Calculated properties

Ni2Si in Pnma, Ru migration by the vacancy mechanism, on Ni's site, paired with a vacancy of Ni, axes b < a < c / DFT (r2SCAN) / Bader charge of Ru (in the lowest state) -0.61 e / magnetic moment of Ru (in the lowest state) 0 μB / relaxation volume (in the lowest state) -0.7 Å³ / shortest Ru-Si distance (in the lowest state) 2.40 Å / shortest Ru-Ni distance (in the lowest state) 2.58 Å
Ta2C in P-3m1, interstitial Ru / DFT (r2SCAN) / Bader charge of Ru -1.59 e
IrSi in Pnma, No. 62, vacancy-mediated Ru diffusion, on Ir's site, paired with a vacancy of Ir, axes b < a < c / DFT (r2SCAN) / Bader charge of Ru (at the transition state) -0.73 e / magnetic moment of Ru (at the transition state) 0 μB / relaxation volume (at the transition state) 0.3 Å³ / shortest Ru-Si distance (at the transition state) 2.32 Å / shortest Ru-Ir distance (at the transition state) 2.73 Å
bare Ru(0001), surface Ru atom (bonded to 9 Ru, and to 2 C of the adsorbate; 0.2 Å above the adsorbate-free surface's top heavy atom; one of 2 alike) beside intact adsorbed dicobalt hexacarbonyl tert-butylacetylene, coverage 0.63 per nm² / r2SCAN on r2SCAN+rVV10 geometries (remark: partly dissociated, with a bond stretched by over 18%) / Bader charge of Ru (ground state) 0.14 e / Bader charge of Ru (with the core hole, counting its charge) -0.16 e
an extra Ru atom in amorphous CaMgSi2O6, charge 0, mean over cells' lowest sites / DFT (r2SCAN) (remark: a learned potential made the glass) / Bader charge of Ru 0.23 e / net spin moment 1 μB
an extra Ru atom in amorphous AlN, charge +1, mean over cells / DFT (r2SCAN) (remark: a learned potential made the glass) / Bader charge of Ru (at the start of migration) -0.02 e / strain energy of the glass (at the start of migration) 2.06 eV
bare RuAl(110), Ru atom (bonded to 6 C, and to 2 Ru and 2 Al of the surface) of intact adsorbed RuCp2, coverage 1.00 per nm² / r2SCAN on r2SCAN+rVV10 geometries (remark: partly dissociated, with a bond stretched by over 18%; at best metastable, as a reacted form is lower) / Bader charge of Ru (ground state) -0.15 e / Bader charge of Ru (with the core hole, counting its charge) -0.38 e / adsorbate's gain of Bader electrons with the core hole (which overstates the charge transfer) 1.06